Calculated properties

Calculations on bis(ethylcyclopentadienyl)ruthenium adsorbed on a full inhibitor layer of CF3C2H4SH (bound by CF3C2H4SH → C3H4SF3* + ½ H2; 5.6 per nm²), less one molecule per cell, on bare TiN(100) (1.78 nm² cell) with transition-state theory on rev-vdW-DF2//r2SCAN+rVV10 (remark: not checked against measurements; with estimated vibrations) yield a 150 °C rate constant for desorption as the intact molecule, as log10(k/s⁻¹) of 12.3.
Calculations on (cyclopentadienyl)tris(dimethylamido)hafnium adsorbed on a full inhibitor layer of butyltrihydroxysilane (bound by Si(nBu)(OH)3 → SiC4H11O3* + ½ H2; 5.4 per nm²) on bare (110) face of tungsten (A = 1.48 nm² per cell) with transition-state theory on optB88-vdW//r2SCAN+rVV10 (remark: not checked against measurements; with estimated vibrations) yield a 150 °C rate constant for desorption as the intact molecule, as log10(k/s⁻¹) of 11.3 and a 250 °C rate constant for desorption as the intact molecule, as log10(k/s⁻¹) of 12.8.
Calculations on MoO2Cl2 adsorbed on a full inhibitor layer of butanal (bound by butanal → C4H7O* + ½ H2; 5.4 per nm²), less one molecule per cell, on bare (111) face of platinum (A = 1.67 nm² per cell) with transition-state theory on optB88-vdW//r2SCAN+rVV10 (remark: not checked against measurements; it binds more strongly between the inhibitors; rates may be too high at low temperature; the reference layer relaxed to a lower form; with estimated vibrations) yield a 250 °C rate constant for desorption as the intact molecule, as log10(k/s⁻¹) of 12.9.
Calculations on H2 adsorbed on O-bound bis(tert-butylimido)(dimethylamido)molybdenum fragment from the reaction of Mo(NtBu)2(NMe2)2 with surface O-H (byproduct HNMe2) on amorphous Ta$_{2}$O$_{5}$ having 4.7 OH per nm² (A = 1.27 nm² per cell) with transition-state theory on ωB97M-V//r2SCAN+rVV10 (remark: not checked against measurements; one patch of a glass that a learned potential made; the reference surface relaxed to a lower form; the slab has a lower form) yield a 150 °C rate constant for desorption as the intact molecule, as log10(k/s⁻¹) of 12.9, a 250 °C rate constant for desorption as the intact molecule, as log10(k/s⁻¹) of 12.9, a 350 °C rate constant for desorption as the intact molecule, as log10(k/s⁻¹) of 12.9 and a 450 °C rate constant for desorption as the intact molecule, as log10(k/s⁻¹) of 12.8.
With transition-state theory on optB88-vdW//r2SCAN+rVV10, we obtain for H2 adsorbed on amorphous MoO3 with 4.1 OH per nm² (a model of molybdenum's native oxide), carrying the product of Mo(MeCp)(CO)2(NO) → Mo(MeCp)(CO)(NO)* + CO (1.46 nm² cell) (remark: not checked against measurements; one patch of a glass that a learned potential made; the precursor's own reaction is doubtful) a 250 °C rate constant for desorption as the intact molecule, as log10(k/s⁻¹) of 13.0, a 350 °C rate constant for desorption as the intact molecule, as log10(k/s⁻¹) of 13.0 and a 450 °C rate constant for desorption as the intact molecule, as log10(k/s⁻¹) of 13.0.
With transition-state theory on rev-vdW-DF2//r2SCAN+rVV10, we obtain for bis(N,N'-diisopropylacetamidinato)manganese adsorbed on a full inhibitor layer of (dimethylamino)trimethylsilane (bound by SiMe3(NMe2) + H* → SiC3H9* + C2H7N; 2.8 per nm²) on amorphous SiO$_{2}$ surface bearing 4.1 OH groups per nm² (A = 1.45 nm² per cell) (remark: not checked against measurements; one patch of a glass that a learned potential made; the slab has a lower form; with estimated vibrations) a 150 °C rate constant for desorption as the intact molecule, as log10(k/s⁻¹) of 12.3.
Calculations on Hf(NO3)4 adsorbed on a full inhibitor layer of aniline (bound by aniline + OH* → C6H6N* + H2O; 4.2 per nm²) on amorphous HfO$_{2}$ surface bearing 6.7 OH groups per nm² (A = 1.19 nm² per cell) with transition-state theory on HSE06-D3(BJ)//r2SCAN+rVV10 (remark: not checked against measurements; one patch of a glass that a learned potential made; with estimated vibrations) yield a 150 °C rate constant for desorption as the intact molecule, as log10(k/s⁻¹) of 12.8.
With transition-state theory on optB88-vdW//r2SCAN+rVV10, we obtain for Mo(CO)6 adsorbed on Co(0001) with 1 ML of H in fcc hollow sites (A = 0.84 nm² per cell) (remark: not checked against measurements; another reaction may be faster) a 150 °C rate constant for desorption as the intact molecule, as log10(k/s⁻¹) of 11.5, a 250 °C rate constant for desorption as the intact molecule, as log10(k/s⁻¹) of 12.5 and a 350 °C rate constant for desorption as the intact molecule, as log10(k/s⁻¹) of 13.1.
With transition-state theory on optB88-vdW//r2SCAN+rVV10, we obtain for H2 adsorbed on AlN(0001), with NH2 on three in four of the top Al atoms and NH3 on the rest, carrying the product of N-H* + Ru(acac)3 → N-Ru(acac)2* + Hacac (A = 1.00 nm² per cell) (remark: not checked against measurements; the polar slab has an unscreened field; the precursor's own reaction is doubtful) a 150 °C rate constant for desorption as the intact molecule, as log10(k/s⁻¹) of 12.9, a 250 °C rate constant for desorption as the intact molecule, as log10(k/s⁻¹) of 13.0, a 350 °C rate constant for desorption as the intact molecule, as log10(k/s⁻¹) of 13.1 and a 450 °C rate constant for desorption as the intact molecule, as log10(k/s⁻¹) of 13.1.
With transition-state theory on optB88-vdW//r2SCAN+rVV10, we obtain for tetrakis(ethylmethylamido)hafnium adsorbed on (0001)-oriented 4H-SiC whose topmost Si atoms each carry one chemisorbed H (A = 1.56 nm² per cell) (remark: not checked against measurements; on the hexagonally stacked one of this polytype's two terraces) a 150 °C rate constant for desorption as the intact molecule, as log10(k/s⁻¹) of 9.5, a 250 °C rate constant for desorption as the intact molecule, as log10(k/s⁻¹) of 11.3 and a 350 °C rate constant for desorption as the intact molecule, as log10(k/s⁻¹) of 12.5.
With transition-state theory on rev-vdW-DF2//r2SCAN+rVV10, we obtain for tricarbonyl(2,3-dimethylbutadiene)ruthenium adsorbed on Ru(0001) with 1 ML of H in fcc hollow sites (A = 1.01 nm² per cell) (remark: not checked against measurements; another reaction may be faster) a 150 °C rate constant for desorption as the intact molecule, as log10(k/s⁻¹) of 12.0.
Calculations on tetrakis(dimethylamido)hafnium adsorbed on a full inhibitor layer of (dimethylamino)trimethylsilane (bound by SiMe3(NMe2) → SiC5H14N* + H*; 2.7 per nm²) on bare CoSi$_{2}$(111) slab with a Si-Co-Si top trilayer (A = 1.10 nm² per cell) with transition-state theory on rev-vdW-DF2//r2SCAN+rVV10 (remark: not checked against measurements; with estimated vibrations) yield a 150 °C rate constant for desorption as the intact molecule, as log10(k/s⁻¹) of 12.8.
Calculations on H2 adsorbed on amorphous WO3 with 4.1 OH per nm² (a model of tungsten's native oxide), carrying the product of O-H* + Ru(acac)3 → O-Ru(acac)2* + Hacac (A = 1.46 nm² per cell) with transition-state theory on r2SCAN+rVV10 (remark: not checked against measurements; one patch of a glass that a learned potential made; the precursor's own reaction is doubtful) yield a 450 °C rate constant for desorption as the intact molecule, as log10(k/s⁻¹) of 13.2.
With transition-state theory on r2SCAN+rVV10, we obtain for (tert-butylimido)tris(dimethylamido)tantalum adsorbed on a full inhibitor layer of aniline (bound by aniline → C6H6N* + ½ H2; 5.4 per nm²), less one molecule per cell, on bare (111) face of copper (A = 1.48 nm² per cell) (remark: not checked against measurements; with estimated vibrations) a 150 °C rate constant for desorption as the intact molecule, as log10(k/s⁻¹) of 12.7.
With transition-state theory on rev-vdW-DF2//r2SCAN+rVV10, we obtain for H2 adsorbed on disordered RuO2 layer on Ru(0001), with 3.8 OH per nm² (a model of ruthenium's native oxide), carrying the product of MoCl5 → MoCl4* + Cl* (A = 1.57 nm² per cell) (remark: not checked against measurements; a structure isn't fully relaxed; its electronic state is in doubt; one patch of a glass that a learned potential made; the precursor's own reaction is doubtful) a 250 °C rate constant for desorption as the intact molecule, as log10(k/s⁻¹) of 12.9, a 350 °C rate constant for desorption as the intact molecule, as log10(k/s⁻¹) of 12.8 and a 450 °C rate constant for desorption as the intact molecule, as log10(k/s⁻¹) of 12.8.
With transition-state theory on optB88-vdW//r2SCAN+rVV10, we obtain for MoO2Cl2 adsorbed on a full inhibitor layer of aniline (bound by aniline → C6H6N* + ½ H2; 3.9 per nm²) on O-precovered Mo(110) (θ = 0.5 ML, threefold hollows, 2×1 structure) (A = 1.82 nm² per cell) (remark: not checked against measurements; with estimated vibrations) a 250 °C rate constant for desorption as the intact molecule, as log10(k/s⁻¹) of 11.8 and a 400 °C rate constant for desorption as the intact molecule, as log10(k/s⁻¹) of 12.8.